Calculated properties

Q: What does GGA-PBEsol give for HfSnO4 in Cmmm (+1% biaxial strain in the (001) plane)?
A: The volume is 13 Å³ per atom.

Task: estimate the GGA-PBEsol result for Br1 Ca1 Mn1 Sb1 in Pmm2 (remark: not the ground state).
Answer: density 4.492 g/cm³, mean distance to the nearest neighbour 2.748 Å, lattice constant a 4.417 Å, lattice constant b 5.469 Å, lattice constant c 4.540 Å and mean distance from the Sb site to its 6 nearest neighbours 3.036 Å

Q: What does GGA-PBE give for InGaAl2O6 in R3 (+1.5% uniaxial strain along [1-100])?
A: The volume is 10 Å³ per atom.

Task: estimate the DFT-LDA result for ordered TaTe1.5Se0.5 in P3m1.
Answer: energy of formation -0.5 eV per atom

Task: estimate the SevenNet-0 (machine-learned potential) result for gray antimony (Sb) (-1% biaxial strain in the (0001) plane).
Answer: lowest optical phonon at the zone centre (negative if imaginary) 101.0 cm⁻¹

Q: What does PBE+D3(BJ) give for Al5 As1 P1 Sb3 in R3m?
A: The energy of formation is -0.2 eV per atom.

Q: What does GGA-PBE give for Al2CS in R3m (-1% uniaxial strain along [1-100])?
A: The lowest optical phonon at the zone centre (negative if imaginary) is 144.2 cm⁻¹.

Task: estimate the EAM (force field) result for Al2 Cu1 Ni1 in R3m (remark: doubtful: it relaxed to a cell whose proportions differ from the given one's by over 8%).
Answer: volume 14 Å³ per atom